Computed values

Formula  Symmetry  System  Functional  Remark  Result
Co2Cu5  Immm  (100) surface, 3.7 Å film  r2SCAN+rVV10  doubtful  spin polarisation near the Fermi level -35.95 %
monoclinic Ca$_3$Zn$_2$Ge$_4$ (1 1 0)  C2/m, No. 12  slab thickness = 11.7 Å  SG4  -  density of states within about 0.2 eV of the Fermi level 0.311 states/eV per atom
Ni$_5$Ge  -  film, in (100) orientation,, approximately 11 Å thick, with Co on the outermost Ni sites  GGA-PBEsol  -  net moment 0.51 μB/atom
monoclinic Hf$_2$WAlGa$_2$  C2/m, No. 12  -  MACE-MPA-0 (machine-learned potential)  -  energy of formation -0.36 eV/atom